MoVSeTe3 (space group C2/m), sheet, 2 layers by r²SCAN+rVV10 => WF 5.0 eV
Mg5Pt6Ni (space group Immm) by GGA-PBEsol => N(E) within ~0.4 eV of EF 0.498 states/eV per atom
Li₄ZnN₂ (112̄0) surface (space group R3̄m, rhombohedral), 3.6 Å thick film by GW (G₀W₀@PBEsol) => calculated smallest direct gap 2.720 eV
ScZrN₂ (112̄0) surface (space group R3̄m, rhombohedral), 9.6 Å thick film by WC (remark: doubtful: it includes the strain energy of another functional's geometry) => specific surface energy 3.1 J/m²
CaCoO (space group P4₂/mmc, tetragonal) by TM => net spin moment 0.3 Bohr magnetons per atom
Ti2NbMn3 (space group P4/mmm), neutral Nb vacancy, 24-atom cell by r²SCAN+rVV10 (remark: doubtful) => N(E) within ~0.4 eV of EF 0.866 states/eV per atom, electron spin polarization in an energy window around EF -51.52 %, net spin magnetization integrated over the cell 13.73 μB, largest atomic spin magnetic moment 2.605 μB
In₄Ga₃Sb₇ (space group I4̄m2, tetragonal), zinc replacing gallium (site 2 of 2), 1 in every 6 substituted by vdW-DF2 (remark: doubtful: it includes the strain energy of another functional's geometry) => energy of substitution 0.2 eV
MnPd₄ (001) surface (space group I4/m, tetragonal), 3.9 Å thick film by HSE06 hybrid DFT (remark: not the ground state) => calculated E_gap 0.0 eV
BaSrPd2Pb6 (space group Amm2) by DFT-LDA (remark: doubtful: it includes the strain energy of another functional's geometry) => heat of formation -0.4 eV per atom
La4BiAs2Se (space group P2/m), neutral As-on-Se antisite, 32-atom cell by r²SCAN+D3(BJ) => N(E) within ~0.4 eV of EF 0.275 states/eV per atom
wolframite-type zinc molybdate, copper replacing zinc, 1 in every 4 substituted by r²SCAN+rVV10 => net spin magnetization integrated over the cell 1 μB, largest atomic spin magnetic moment 0.704 μB
Mg3Ir2PtIn3 (space group P-62m) by OFR2 => N(E) within ~0.4 eV of EF 0.426 states/eV per atom
cubic indium germanate, rhenium replacing indium, 1 in every 8 substituted by r2SCAN meta-GGA (remark: doubtful) => net spin magnetization integrated over the cell 0.111 μB, largest atomic spin magnetic moment 0.073 μB
Al3N2P (space group I-4m2), neutral P vacancy, 54-atom cell, from the pure elements by TM (remark: doubtful: it includes the strain energy of another functional's geometry) => formation enthalpy 0.8 eV
Mg₃CdSn₂O₈ (space group C2/m, monoclinic), silicon replacing tin, 1 in every 4 substituted by HSE06 hybrid DFT => calculated maximum gap around the Fermi energy 3.186 eV, calculated energy gap between occupied and unoccupied states 3.186 eV
Y2Pd5Si2 (space group P4/mmm) by r2SCAN meta-GGA => heat of formation -1.0 eV per atom
In₂GaAlS₆ (space group C2/c, monoclinic) by r2SCAN meta-GGA => a 11.55 Å, lattice parameter b 15.71 Å, cell length c 5.908 Å
Sc₈Ag₄ZnCd₃ (space group Fmm2, orthorhombic) by GGA-PBEsol => heat of formation -0.3 eV per atom
MgZn₂Se₂Te (space group Imm2, orthorhombic) by HSE06 hybrid DFT => calculated maximum gap around the Fermi energy 2.140 eV, calculated energy gap between occupied and unoccupied states 2.140 eV
Pd4CuAl3 (space group P4/mmm), (110) surface, 6.4 Å film by r²SCAN+SOC => N(E) within ~0.2 eV of EF 0.368 states/eV per atom
TiW₂ (001) surface (space group I4/mmm, tetragonal), 4.7 Å thick film by r2SCAN meta-GGA => specific surface energy 4.2 J/m²
Fe₅Ge (112̄0) surface (space group P3̄m1, trigonal), 8.0 Å thick film by SOGGA => WF 4.8 eV
TiCu2Al (space group Fm-3m), Cr substituting for Cu, 1 in 16 by DFT-LDA => N(E) within ~0.4 eV of EF 0.473 states/eV per atom
TaWAs₂ (space group Pmn2₁, orthorhombic) by SevenNet-l3i5 (machine-learned potential) => volume 17 Å3/atom
BiRu₃O₆ (space group R3, rhombohedral), neutral missing oxygen atom (4-fold site), calculated in a cell of 30 atoms by HSE06 hybrid DFT => N(E) within ~0.4 eV of EF 0.392 states/eV per atom
LaNiSiN (space group P4/nmm), (100) surface, 5.7 Å film by r²SCAN+rVV10 => WF 3.1 eV
Li₄Al₂GaBSe₈ (space group C2, monoclinic) by DFT-LDA => calculated E_gap 2.5 eV
AgAl₄ (space group C2/m, monoclinic), silicon replacing aluminum, 1 in every 24 substituted by DFT-LDA => N(E) within ~0.4 eV of EF 0.362 states/eV per atom
SrRhCoAs₂ (space group I4̄m2, tetragonal) by PET-OMat-S (machine-learned potential) => lowest optical phonon frequency at Γ (imaginary shown as negative) 98.14 cm^-1
Ni3Sn2Sb (space group Cmcm), (110) surface, 5.9 Å film by HSEsol => calculated E_gap 0.0 eV
antimony selenide (space group P2₁/c, monoclinic), freestanding sheet, 2 monolayers by TM => electron affinity (EA) 4.1 eV [lab value: Sb2Se3 (Pnma): electron affinity = 4.15 eV]
M'-type lutetium tantalate, chromium replacing lutetium, 1 in every 4 substituted by HISS => calculated maximum gap around the Fermi energy 5.773 eV, calculated energy gap between occupied and unoccupied states 5.773 eV, net spin magnetization integrated over the cell 3 μB, largest atomic spin magnetic moment 2.495 μB